| Crystal | Space group | Case | Method | E_vac − E_VBM [eV] |
|---|---|---|---|---|
| K2Zn6O7 (0 1 0) surface | Pnnm, orthorhombic | - | DFT (r2SCAN) | 5.14 |
| Zn2GeSiN4 | P21 | (102) surface | DFT (r2SCAN) | 5.63 |
| Cd5Al2Te8 | I-4m2 | (100) surface | DFT (r2SCAN) | 5.54 |
| Sb3O4F (1 1 0) surface | P2/c, monoclinic | - | DFT (r2SCAN) | 5.65 |
| KNO3 phase II (1 0 1) surface | - | - | r²SCAN+rVV10 | 6.13 |
| Na2AgP (1 0 0) surface | Cmcm, orthorhombic | - | r²SCAN+rVV10 | 2.73 |
| Mg2NbN3 (1 0 0) surface | Cmc21, orthorhombic | - | DFT (r2SCAN) | 4.87 |
| Ag2ZnIn2S5 (0 1 0) surface | Cm, monoclinic | - | DFT (r2SCAN) | 5.63 |
| Sr3Sc2Ge3O12 garnet (1 1 0) surface | - | - | DFT (r2SCAN) | 5.28 |
| MgZnO2 | Pmc21 | (010) surface | DFT (r2SCAN) | 6.51 |
| In2HfS3 (1 0 -1) surface | P21/m, monoclinic | - | r²SCAN+rVV10 | 4.87 |
| foordite (SnNb2O6) | - | (1 0 0) surface | DFT (r2SCAN) | 5.45 |